First-principles data

tetragonal Fe₄Nb₂Hf₂Ge₃Si₄ (I4/mmm)
functional: r²SCAN
enthalpy of formation: -0.47 eV atom⁻¹

orthorhombic ZnCr₃B (Cmcm)
functional: r²SCAN
enthalpy of formation: -0.09 eV atom⁻¹

tetragonal InCo₂Ti₂ (P4/mbm)
functional: r²SCAN
enthalpy of formation: -0.26 eV atom⁻¹

tetragonal Pd₁₅HfMg₄ (P4/mmm)
functional: r²SCAN
enthalpy of formation: -0.55 eV atom⁻¹

trigonal Mg₇B (P3̄m1)
functional: r²SCAN
enthalpy of formation: -0.03 eV atom⁻¹

tetragonal vanadium monotelluride (P4/nmm)
functional: r²SCAN+rVV10
enthalpy of formation: -0.33 eV atom⁻¹

tetragonal ZnRb₅GeBr₃ (P4̄m2)
functional: r²SCAN
enthalpy of formation: -1.15 eV atom⁻¹

triclinic InRhRuSb₄ (P1̄)
functional: r²SCAN+rVV10
enthalpy of formation: -0.31 eV atom⁻¹

triclinic MgCO₃·5H₂O (P1)
functional: r²SCAN+rVV10
enthalpy of formation: -1.34 eV atom⁻¹

monoclinic CsSiNH₄F₁₄ (P2₁)
functional: r²SCAN
enthalpy of formation: -1.91 eV atom⁻¹

trigonal C₃Sb₅As (P3̄)
functional: r²SCAN+rVV10
enthalpy of formation: 0.01 eV atom⁻¹

orthorhombic FeBaSi₄O₁₀ (P2₁2₁2)
functional: r²SCAN+U
enthalpy of formation: -3.00 eV atom⁻¹

Mg3Ga2O4 (P21/m)
functional: r²SCAN
enthalpy of formation: -2.33 eV atom⁻¹

Cu2CTe3 (Imm2)
functional: r²SCAN+rVV10
enthalpy of formation: 0.43 eV atom⁻¹

triclinic V₅Li₇S₁₂ (P1̄)
functional: r²SCAN
enthalpy of formation: -1.31 eV atom⁻¹

La3Si3Sb (C2/m)
functional: r²SCAN
enthalpy of formation: -0.93 eV atom⁻¹